{"compound": "rutile TiO2", "space_group": "P42/mnm", "system": "Rh on Ti's site, charge +1, spin 1, about Cs symmetry, nucleus: O with 1 Rh at 1.82 Å and 2 Ti at 2.15 to 2.16 Å, 1.82 Å from the atom with the most spin", "method": "DD-PBE0 on HSE06 geometries", "¹⁷O isotropic hyperfine coupling constant [MHz]": -10.6, "A_dip(¹⁷O) (A∥ = A_iso + 2A_dip) [MHz]": -18.4, "eQV_zz/h at the ¹⁷O nucleus [MHz]": -3.92, "site spin magnetisation (Voronoi-cell integration) [electrons]": 0.399}
{"compound": "cubic BN", "space_group": "F-43m, #216", "system": "substitutional C on the B site, M_tot = 1 μ_B at q = 0, M_tot = 0 μ_B at q = -1", "method": "DFT (r2SCAN)", "remark": "one charge is never the lowest (negative U); such values missed their lab check", "PL FWHM (0 K, hole capture, initial charge -1) [eV]": 0.75}
{"compound": "amorphous phase of In-Ga-Zn-O with 2:1:1 cation stoichiometry", "system": "O atom (bonded to 3 In and 1 Zn at 1.96 to 2.23 Å), no defects, quench #8", "method": "HSE06 on r²SCAN geometries", "remark": "such values missed their lab check; a learned potential made the glass", "¹⁷O NMR quadrupolar coupling parameter C_Q [MHz]": -2.46}
{"compound": "amorphous Ga-Zn-O with Ga:Zn = 5:1", "system": "O atom (neighbours Ga at 1.89 Å (which has 4 O), Ga at 1.94 Å (4 O), Zn at 2.01 Å (4 O); 2.6 Å from the defect) at an O vacancy with one H 2.3 Å away (charge 0; as H on metal; the missing O was bonded to 3 Ga; the metals nearest to the vacant site are Ga at 1.6 Å, Ga at 1.7 Å, Ga at 1.9 Å, Zn at 3.2 Å and Ga at 3.3 Å)", "method": "LAK on r²SCAN geometries", "remark": "a learned potential made the glass; this form is never the stable one in HSE06", "integrated s spin density within the atom's PAW sphere [electrons]": 0.021, "p-electron spin moment of the atom within its PAW sphere [electrons]": 0.088}
{"compound": "reaction Mo((CH3)3CN)2(N(CH3)2)2* → Mo(CH3C(CH2)(CH3)N)((CH3)3CN)(N(CH3)2)2* + H* on Si-terminated tetragonal MoSi2(112) precovered with 2.4 N(CH3)2 per nm²", "system": "periodic surface cell of 1.65 square nanometres", "method": "harmonic transition-state theory on optB88-vdW//rev-vdW-DF2", "remark": "the same calculation in rev-vdW-DF2 missed its lab check on clean surfaces' barriers; the layer rearranges into a higher form than its reference, and a lower one may exist; may be too fast, as any rise to the separated fragments isn't counted", "decadic logarithm of the forward rate coefficient in s⁻¹ at 200 °C": -6.3, "decadic logarithm of the forward rate coefficient in s⁻¹ at 300 °C": -3.1, "decadic logarithm of the forward rate coefficient in s⁻¹ at 400 °C": -0.9, "common logarithm of the reaction probability per surface collision from the gas phase at 300 °C, layer blocking not included": -6.3}
{"compound": "O interstitial near the SiO2/Si3N4 interface", "system": "1.4 Å inside a-Si3N4 from interface 2, Si coordination number 2 (q = +2) and 2 (q = -2)", "method": "TASK", "remark": "one site in one model; shallow levels aren't counted; includes a wider rearrangement of the stack; its depth differs with its charge", "equilibrium trap charge state with EF at Ev of a-Si3N4 [e]": 1, "stable defect charge for the Fermi level at the bottom of the conduction band of amorphous Si3N4 [e]": -2}
{"compound": "Si3N4 on the polar faces of GaN", "system": "N atom (bonded to 1 H at 1.02 Å and 3 Ga at 1.92 to 1.95 Å; 3.2 Å from the defect's centre; 1.0 Å into the GaN from the interface at the N face (000-1) of GaN) at a Si dangling bond (backed by three N) with added OH (charge 0; 1.4 Å into the amorphous Si3N4 from the interface at the N face (000-1) of GaN) in a stack", "method": "r²SCAN ΔSCF on HSE06 geometries", "remark": "atoms' shifts narrowly missed their lab check; one small model of the interface", "N 1s binding energy minus its average over interior sites of the GaN without the defect [eV]": 0.76}
{"compound": "HfO2 on GaN(0001)", "system": "Hf atom (bonded to 5 O at 1.90 to 2.23 Å and 1 Ga at 2.96 Å; 1.9 Å from the defect's centre; 1.9 Å into the amorphous HfO2 from the interface at the Ga face (0001) of GaN) at an O vacancy (charge 0; 2.5 Å into the amorphous HfO2 from the interface at the Ga face (0001) of GaN) in a stack", "method": "HSE06 ΔSCF", "remark": "atoms' shifts narrowly missed their lab check; one small model of the interface; atoms move off their sites; the frozen core made Hf's shifts 21% too large in test molecules", "hafnium 4f binding energy minus its average over the interior of the amorphous HfO2 lacking the defect [eV]": -0.43}
{"compound": "pristine (111) facet of bixbyite-phase In2O3", "system": "etch step *InBr2 + HBr(g) → *InBr2-Br + H (on 1 Br), where Br is shared with In (HBr splitting its H-Br bond; once the site has reacted with 2 HBr), lateral cell size: 1.78 nm²", "method": "r²SCAN+rVV10", "remark": "the reference surface relaxed to a lower form; the site starts with other ligands than the equation's", "In-Br distance at the transition state (a bond that the reaction forms) [Å]": 3.99, "bromine–hydrogen separation in the transition state for the bond that breaks [Å]": 1.58}
{"compound": "amorphous phase of In-Ga-Zn-O with 5:1:3 cation stoichiometry", "system": "In atom (bonded to 5 O; to 6 O without the defect; 2.17 Å from the defect) at an O vacancy (charge +2; the missing O was bonded to 1 In and 3 Zn; nearest metals Zn at 2.2 Å, In at 2.2 Å, Zn at 2.3 Å, Zn at 2.3 Å and In at 2.8 Å)", "method": "DFT (r2SCAN)", "remark": "such values missed their lab check, which had only other elements; a learned potential made the glass", "¹¹⁵In C_Q [MHz]": 155, "electric field gradient asymmetry parameter": 0.32}
{"compound": "amorphous In-Ga-O with In:Ga = 2:1", "system": "O atom (bonded to 3 In and 1 Ga at 1.97 to 2.20 Å), no defects, quench #8", "method": "HSE06 on r²SCAN geometries", "remark": "such values missed their lab check; a learned potential made the glass", "¹⁷O NMR quadrupolar coupling parameter C_Q [MHz]": 2.87}
{"compound": "elementary step Hf(CH3)* → Hf(CH2)* + H* at the Hf/N-terminated (100) surface of HfN", "method": "rev-vdW-DF2", "remark": "this method puts whole depositions too far uphill", "ΔrE for separately adsorbed species [eV]": -0.10}